Calculations on NaAt·2H2O (P-1) with r2SCAN+rVV10 shifted to the HSE06 gap yield an E_onset (direct absorption, α = 1/μm) of 4.09 eV, a theoretical absorption edge offset above Eg of 0.10 eV, an E_onset (direct absorption, α = 10/μm) of 4.82 eV, a 589 nm absorption coefficient due to k-conserving transitions of 0.00 per μm and a photovoltaic efficiency limit of a 0.5 μm film from direct optical transitions of 0.0 %.